First-principles data

At the one-shot HSE06 on r2SCAN+rVV10 orbitals and geometries level, a freestanding polar orthorhombic (Pmn2_1) HfO2 (101) slab with 4 cation layers (indices referred to a 3.4 × 5.1 × 3.8 Å cell, clean surfaces, faces labeled by the as-cut polarization) (remark: not checked against measurements) shows an energy of the parent bulk crystal relative to the bulk monoclinic (P21/c) phase of 136.2 meV per cation.